Task: estimate the BLYP result for zinc blende beryllium sulfide [F-43m] (+2% biaxial (110) strain at constant perpendicular cell length).
Answer: calculated direct gap E$_g$,dir 5.451 eV

Task: estimate the M06-HF result for orthorhombic Zn$_4$SeTe$_3$ [Amm2].
Answer: calculated direct gap E$_g$,dir 6.877 eV

Task: estimate the DFT (PBEsol) result for tetragonal CsRbK$_2$S$_2$ [P4mm].
Answer: Θ$_D$ (elastic) 157.5 K

Task: estimate the r2SCAN meta-GGA result for rhombohedral Na$_2$ZnO$_2$ [R-3m] (remark: without LO-TO splitting).
Answer: highest optical phonon frequency at Γ 419 cm⁻¹

Q: What does SCAN+rVV10 give for tetragonal CoAuNi [I4mm]?
A: The volume is 13 Å³ per atom.

Task: estimate the PET-OMAD-S (machine-learned potential) result for trigonal Pb$_3$S$_2$Se [P-3m1].
Answer: second-order elastic constant C$_{44}$ 44.38 GPa, polycrystalline Poisson's ratio ν (Hill average) 0.297, polycrystalline longitudinal sound velocity 3.244 km s⁻¹, transverse sound velocity v$_t$ of the polycrystalline aggregate 1.744 km s⁻¹ and Θ$_D$ (elastic) 194.2 K

Q: What does HSEsol give for IrAgZn4Si2 [P-6m2] (on the lattice of IrRhZn4Si2)?
A: The calculated band gap is 0.0 eV.

Q: What does DFT (PBEsol) give for rhombohedral AgNO$_3$ (silver nitrate) [R-3c] (remark: without LO-TO splitting)?
A: The highest optical phonon frequency at Γ is 1289 cm⁻¹.

Q: What does B1WC give for rhombohedral RaAlInBr$_6$ [R3] (remark: doubtful: it includes the strain energy of another functional's geometry)?
A: The excess enthalpy over a mechanical mixture of R3 RaIn$_2$Br$_6$ and R3 RaAl$_2$Br$_6$ is -11.31 meV per atom.

Task: estimate the MACE-MPA-0 (machine-learned potential) result for tetragonal PbGeTe$_4$ [I422] (+0.5% equibiaxial strain in (001)).
Answer: volume 31 Å³ per atom

Task: estimate the LAK result for tetragonal CuAuIn$_4$ [P4/mmm] (remark: doubtful: it includes the strain energy of another functional's geometry).
Answer: E$_f$ -0.1 eV atom⁻¹

Task: estimate the HSEsol result for monoclinic Ga$_6$P$_3$SbAs$_2$ [Cm].
Answer: electron effective mass m* 0.14 m₀